Simulation summary

## HgCr5Se8 in C2/m
DFT-r2SCAN results
plasma frequency: 1.12 eV
RMS Fermi velocity: 1.84 ×10⁵ m/s
product of resistivity and mean free path: 78.1 ×10⁻¹⁶ Ω m²
ω<sub>p</sub>,min: 0.71 eV
largest principal plasma frequency: 1.55 eV
ρ<sub>0λ</sub> along the best axis: 42.6 ×10⁻¹⁶ Ω m²

## Y4Ag3Ga in R-3m
DFT-r2SCAN results
plasma frequency: 3.81 eV
RMS Fermi velocity: 4.31 ×10⁵ m/s
product of resistivity and mean free path: 15.8 ×10⁻¹⁶ Ω m²
ω<sub>p</sub>,min: 3.76 eV
largest principal plasma frequency: 3.90 eV
ρ<sub>0λ</sub> along the best axis: 15.3 ×10⁻¹⁶ Ω m²

## CaCoGe<sub>2</sub> in Cmcm, #63
DFT-r2SCAN results
plasma frequency: 4.43 eV
RMS Fermi velocity: 4.99 ×10⁵ m/s
product of resistivity and mean free path: 12.9 ×10⁻¹⁶ Ω m²
ω<sub>p</sub>,min: 3.47 eV
largest principal plasma frequency: 5.28 eV
ρ<sub>0λ</sub> along the best axis: 9.15 ×10⁻¹⁶ Ω m²

## ScZn<sub>11</sub>Si in C2/m, #12
DFT-r2SCAN results
plasma frequency: 4.91 eV
RMS Fermi velocity: 7.70 ×10⁵ m/s
product of resistivity and mean free path: 17.3 ×10⁻¹⁶ Ω m²
ω<sub>p</sub>,min: 4.34 eV
largest principal plasma frequency: 5.69 eV
ρ<sub>0λ</sub> along the best axis: 13.6 ×10⁻¹⁶ Ω m²

## YFe4As12 in Im-3
DFT-r2SCAN results
plasma frequency: 1.31 eV
RMS Fermi velocity: 1.98 ×10⁵ m/s
product of resistivity and mean free path: 64.2 ×10⁻¹⁶ Ω m²
spin polarization of the current: -63 %

## Sc<sub>6</sub>Ni<sub>5</sub>Al in Cmmm, #65
DFT-r2SCAN results
plasma frequency: 4.60 eV
RMS Fermi velocity: 4.34 ×10⁵ m/s
product of resistivity and mean free path: 10.5 ×10⁻¹⁶ Ω m²
ω<sub>p</sub>,min: 4.32 eV
largest principal plasma frequency: 4.76 eV
ρ<sub>0λ</sub> along the best axis: 9.68 ×10⁻¹⁶ Ω m²

## SrY<sub>4</sub>Zn<sub>5</sub> in P4/mmm, #123
DFT-r2SCAN results
plasma frequency: 3.51 eV
RMS Fermi velocity: 3.71 ×10⁵ m/s
product of resistivity and mean free path: 16.2 ×10⁻¹⁶ Ω m²
ω<sub>p</sub>,min: 2.14 eV
largest principal plasma frequency: 4.03 eV
ρ<sub>0λ</sub> along the best axis: 12.6 ×10⁻¹⁶ Ω m²

## ZrTi<sub>2</sub>Ni<sub>6</sub> in P-1, #2
DFT-r2SCAN results
plasma frequency: 3.77 eV
RMS Fermi velocity: 3.45 ×10⁵ m/s
product of resistivity and mean free path: 13.1 ×10⁻¹⁶ Ω m²
ω<sub>p</sub>,min: 2.91 eV
largest principal plasma frequency: 4.21 eV
ρ<sub>0λ</sub> along the best axis: 10.4 ×10⁻¹⁶ Ω m²